ScPdAs (F-43m) was studied in LDA, where its effective mass of electrons equals 0.63 m0.

Rb2HfBr4I2 (C2/m) was studied in PBEsol, where its mean bond length between the Hf site and its 6 nearest neighbours equals 2.678 angstrom.